Formula, Space group, Case, Theory, Remark, Result
monoclinic ZrO2, P21/c, "Re on Zr's site, net spin 1 μB at charge -4 and 0 μB at charge -5", HISS, one charge is never the lowest (negative U); an unsure charge correction; the host also self-traps holes; such values missed their lab check, vertical emission energy for radiative hole capture at charge state -5 4.82 eV
wurtzite GaN, "P6₃mc, No. 186", "Moᵢ center, spin-polarized, total moment 2 μB at charge state +2 and 1 μB at charge state +1", HSE06, such energies were too low in their lab check, "photon energy of vertical emission on electron capture at charge +2, if radiative 0.13 eV; vertical photoionization energy for electron emission from charge state +1 1.45 eV; vertical emission energy for radiative hole capture at charge state +1 1.77 eV; vertical valence-band-to-defect transition energy, initial charge +2 3.09 eV"
monoclinic HfO₂, -, "Se_O center, O site in a shell of 4 Hf, mean radius 2.20 Å, charge states +4 and +3 with net moments of 0 μB and 1 μB respectively, the +3 state being metastable", HSE06, it has rearranged away from the named sites; one charge is never the lowest (negative U); the host also self-traps holes; such energies were too low in their lab check, "vertical emission energy for radiative hole capture at charge state +3 0.47 eV; vertical valence-band-to-defect transition energy, initial charge +4 4.61 eV"
diamond cubic Si, Fd-3m, "Cr on Si's site, net spin 2 μB at charge 0 and 3 μB at charge -1", HISS, may be a broken-symmetry spin state; such values missed their lab check, "photon energy of vertical emission on electron capture at charge 0, if radiative 0.24 eV; vertical photoionization energy for electron emission from charge state -1 0.53 eV; vertical emission energy for radiative hole capture at charge state -1 0.89 eV; vertical valence-band-to-defect transition energy, initial charge 0 1.19 eV"
α-quartz SiO2, P3221, "interstitial N, net spin 1 μB at charge -2 and 0 μB at charge -3, in a metastable form at charge -2", DD-r²SCAN, one charge is never the lowest (negative U); an unsure charge correction; such values missed their lab check, "photon energy of vertical emission on electron capture at charge -2, if radiative 0.53 eV; vertical photoionization energy for electron emission from charge state -3 5.23 eV; vertical emission energy for radiative hole capture at charge state -3 5.35 eV; vertical valence-band-to-defect transition energy, initial charge -2 10.05 eV"
3C-SiC, "F4̄3m, No. 216", "V_Si center, total magnetization (μB): 2 for q = 0, 3 for q = -1, metastable minimum for q = 0", HSE06, may be a broken-symmetry spin state; such energies were too low in their lab check, "photon energy of vertical emission on electron capture at charge 0, if radiative 0.67 eV; vertical photoionization energy for electron emission from charge state -1 1.13 eV; vertical emission energy for radiative hole capture at charge state -1 1.10 eV; vertical valence-band-to-defect transition energy, initial charge 0 1.55 eV"
beta-Si₃N₄, -, "Cd_Si center, spin-polarized, total moment 1 μB at charge state -1 and 0 μB at charge state -2", HSE06, such energies were too low in their lab check, "photon energy of vertical emission on electron capture at charge -1, if radiative 3.46 eV; vertical photoionization energy for electron emission from charge state -2 5.04 eV; vertical emission energy for radiative hole capture at charge state -2 0.72 eV; vertical valence-band-to-defect transition energy, initial charge -1 2.31 eV"
zinc-blende Si₀.₅Ge₀.₅, -, "V_Si-V_Si pair, ordered compound, not a random alloy, M_tot(q = +1) = 1 μB, M_tot(q = 0) = 0 μB", HISS, the same atoms are lower as another defect; it has rearranged away from the named sites; the spin is unsure; may be a broken-symmetry spin state; such values missed their lab check, "photon energy of vertical emission on electron capture at charge +1, if radiative 0.97 eV; vertical photoionization energy for electron emission from charge state 0 1.28 eV; vertical emission energy for radiative hole capture at charge state 0 0.07 eV; vertical valence-band-to-defect transition energy, initial charge +1 0.38 eV"